Calculated properties

- orthorhombic AlCu4Ti3 in Pmm2, No. 25, Cu-site Fe (site 3 of 3), substitution level 1/16: GGA-PBEsol ΔE_sub 0.3 eV
- TeSe2, Se-site S in a sheet, substitution level 1/24: SevenNet-0 (machine-learned potential) (remark: doubtful: the cells may differ in a second way, such as a distortion that only some of them made, so their differences needn't come from the stated change) ΔE_sub -0.3 eV
- orthorhombic Ir2Si in Pnma, No. 62, Ir-site Bi (site 1 of 2), substitution level 1/16: HSE ΔE_sub 4.0 eV
- rhombohedral Te4O9 in R-3, No. 148, Te-site Pd (6-fold site), substitution level 1/8: SOGGA11 (remark: doubtful: it includes the strain energy of another functional's geometry) ΔE_sub 5.8 eV
- CaZnIn5 in P4/mmm, Hf substituting for Ca, 1 in 4: optPBE-vdW (remark: doubtful: it includes the strain energy of another functional's geometry) ΔE_sub 1.8 eV
- tetragonal Au2YMg2 in I4/mmm, No. 139, Au-site Ag, substitution level 1/10: MS0 (remark: doubtful: it includes the strain energy of another functional's geometry) ΔE_sub 1.1 eV
- orthorhombic Al6Rh5Ru in Immm, No. 71, Al-site Ge (next to 6 Rh and 2 Ru), substitution level 1/12: HSE (remark: doubtful) ΔE_sub 1.7 eV
- trigonal Zn2HgBe3Te6 in P3m1, No. 156, Te-site P (next to 3 Be and 1 Zn), substitution level 1/18: GGA-PBEsol ΔE_sub 0.9 eV